r2SCAN+rVV10 predicts that one H2O molecule in a-SiO_x with x = 1.75 (simulation cell: Si40O70) (at one cell's bottleneck, in a ring of 10 Si and 9 O atoms, centred 2.03 Å from the nearest atom of the undisturbed glass, closest contact H to O 1.68 Å) (remark: not checked against measurements; the glass is a bond-switching model) has an activation energy of permeability (peak of the lowest-barrier path across the glass, gas-phase reference) of 0.27 eV, a diffusion barrier (highest point on the lowest-barrier path through the glass, relative to the lowest-energy site) of 0.79 eV and a ZPE correction to the activation energy of permeation of 0.10 eV.